DFT results

We ran r2SCAN + Boltzmann transport on bcc W(100) under a monolayer of hexagonal BN (161 Å² surface cell) (remark: this method missed its lab check; the bare face reconstructs in this cell) and found that its 1 - p (0 for a specular surface) is 0.766 and its resistivity size-effect coefficient per surface, Δρ × t, thick-film limit is 14.89 μΩ cm nm.
We ran PBEsol + Boltzmann transport on CsCl-type ScAl(110) with one N adatom per surface cell (slab supercell with a 128 Å² surface area per side) (remark: the same calculation in r2SCAN missed its lab check on pure metals; the bare face reconstructs in this cell) and found that its 1 - p (0 for a specular surface) is 0.204, its resistivity increase due to surface scattering times film thickness, per surface, for thick films, averaged over the direction of current flow is 7.75 μΩ cm nm, its (ρ − ρ_bulk)·d per surface of a thick film, current parallel to [001] is 7.91 μΩ cm nm, its (ρ − ρ_bulk)·d per surface of a thick film, current parallel to [1-10] is 7.61 μΩ cm nm, its diffuse scattering cross section per defect is 20.4 Å² and its Δ(ρt)/nd with nd in nm⁻² (clean surface as reference) is 7.76 μΩ cm nm.
We ran PBEsol + Boltzmann transport on fcc Rh(111) roughened by 0.5 monolayer of its own atoms on random lattice sites (mean of 2 samples, 100 Å² surface cell) (remark: the same calculation in r2SCAN missed its lab check) and found that its 1 - p (0 for a specular surface) is 0.886 and its resistivity size-effect coefficient per surface, Δρ × t, thick-film limit is 4.62 μΩ cm nm.
When C54 TiSi2(001) with one adsorbed Al atom per cell (157 Å² surface cell, with a the shortest axis and c the longest) is calculated with r2SCAN + Boltzmann transport (remark: this method missed its lab check on pure metals; the bare face reconstructs in this cell), the 1 - p (0 for a specular surface) is 0.482, the resistivity increase due to surface scattering times film thickness, per surface, for thick films, averaged over the direction of current flow is 7.92 μΩ cm nm, the (ρ − ρ_bulk)·d per surface of a thick film, current parallel to [100] is 8.49 μΩ cm nm, the (ρ − ρ_bulk)·d per surface of a thick film, current parallel to [010] is 7.34 μΩ cm nm, the diffuse scattering cross section per defect is 34.5 Å² and the Δ(ρt)/nd with nd in nm⁻² (clean surface as reference) is 5.66 μΩ cm nm.
We ran PBEsol + Boltzmann transport on Si-terminated CrB-type YSi(110) with a flat, clean surface (cut with its top layer 0.60 Å above the next (Si) layer, primitive surface cell) (remark: the same calculation in r2SCAN missed its lab check on pure metals) and found that its 1 - p (0 for a specular surface) is 0.587, its resistivity increase due to surface scattering times film thickness, per surface, for thick films, averaged over the direction of current flow is 17.03 μΩ cm nm, its (ρ − ρ_bulk)·d per surface of a thick film, current parallel to [001] is 1.61 μΩ cm nm, its (ρ − ρ_bulk)·d per surface of a thick film, current parallel to [1-10] is 32.53 μΩ cm nm, its pre-relaxation diffuseness 1 - p of electron scattering (0 if perfectly specular) is 0.586 and its surface-scattering contribution to the resistivity–thickness product per surface, thick-film limit, for fully diffuse scattering (p = 0) is 28.99 μΩ cm nm.
When atomic hydrogen adsorbed on L12-structured Al3Lu(111) at one atom per cell (slab supercell with a 120 Å² surface area per side) is calculated with r2SCAN + Boltzmann transport (remark: this method missed its lab check on pure metals), the 1 - p (0 for a specular surface) is 0.618, the resistivity size-effect coefficient per surface, Δρ × t, thick-film limit is 13.57 μΩ cm nm, the diffuse scattering cross section per defect is -2.7 Å² and the Δ(ρt)/nd with nd in nm⁻² (clean surface as reference) is -0.59 μΩ cm nm.
We ran LAK + Boltzmann transport on Pd/Si-terminated Fe2P-type Pd2Si(0001) roughened by 0.5 monolayer of its own atoms on random lattice sites (mean of 2 samples, cut with its top layer 1.75 Å above the next (Pd/Si) layer, termination variant 1, 145 Å² surface cell) (remark: the same calculation in r2SCAN missed its lab check on pure metals) and found that its 1 - p (0 for a specular surface) is 0.709 and its resistivity size-effect coefficient per surface, Δρ × t, thick-film limit is 34.08 μΩ cm nm.
We ran PBEsol + Boltzmann transport on Mo(100) (A2, bcc) with a thin melt-quenched TiN cap (44×10¹⁴ atoms/cm² in the layer, 2-sample average, 159 Å² lateral cell) (remark: the same calculation in r2SCAN missed its lab check; a learned potential made the layer; the bare face reconstructs in this cell; so thin a layer can crystallize, which makes the result depend on the cell; a lower electronic state was found but not used) and found that its 1 - p (0 for a specular surface) is 0.719 and its resistivity size-effect coefficient per surface, Δρ × t, thick-film limit is 8.81 μΩ cm nm.
We ran PBEsol + Boltzmann transport on melt-quenched SiO2 thin film on CsCl-type RhAl(110) (39×10¹⁴ atoms/cm² in the layer, 2-sample average, 100 Å² lateral cell) (remark: the same calculation in r2SCAN missed its lab check on pure metals; a learned potential made the layer; a wider cell would probably scatter more) and found that its 1 - p (0 for a specular surface) is 0.284, its resistivity increase due to surface scattering times film thickness, per surface, for thick films, averaged over the direction of current flow is 7.86 μΩ cm nm, its (ρ − ρ_bulk)·d per surface of a thick film, current parallel to [001] is 8.71 μΩ cm nm and its (ρ − ρ_bulk)·d per surface of a thick film, current parallel to [1-10] is 6.97 μΩ cm nm.
We ran PBEsol + Boltzmann transport on face-centered cubic Al(111) with one adsorbed Cl atom in each surface cell (slab supercell with a 111 Å² surface area per side) (remark: the same calculation in r2SCAN missed its lab check) and found that its 1 - p (0 for a specular surface) is 0.502, its resistivity size-effect coefficient per surface, Δρ × t, thick-film limit is 4.49 μΩ cm nm, its diffuse scattering cross section per defect is 1.4 Å² and its Δ(ρt)/nd with nd in nm⁻² (clean surface as reference) is 0.13 μΩ cm nm.
When fcc Ir(310) with a flat, clean surface (primitive surface cell) is calculated with PBEsol + SOC + Boltzmann transport (remark: the same calculation in r2SCAN missed its lab check), the 1 - p (0 for a specular surface) is 0.799, the resistivity increase due to surface scattering times film thickness, per surface, for thick films, averaged over the direction of current flow is 6.21 μΩ cm nm, the (ρ − ρ_bulk)·d per surface of a thick film, current parallel to [001] is 6.08 μΩ cm nm, the (ρ − ρ_bulk)·d per surface of a thick film, current parallel to [1-30] is 6.34 μΩ cm nm, the pre-relaxation diffuseness 1 - p of electron scattering (0 if perfectly specular) is 0.786 and the surface-scattering contribution to the resistivity–thickness product per surface, thick-film limit, for fully diffuse scattering (p = 0) is 7.78 μΩ cm nm.
We ran LAK + Boltzmann transport on thin Ta layer, melted and quenched, on top of an fcc-Ir(100) surface (26×10¹⁴ atoms/cm² in the layer, 2-sample average, 118 Å² lateral cell) (remark: the same calculation in r2SCAN missed its lab check; a learned potential made the layer; so thin a layer can crystallize, which makes the result depend on the cell; the samples are probably one ordered structure) and found that its 1 - p (0 for a specular surface) is 0.586 and its resistivity size-effect coefficient per surface, Δρ × t, thick-film limit is 4.40 μΩ cm nm.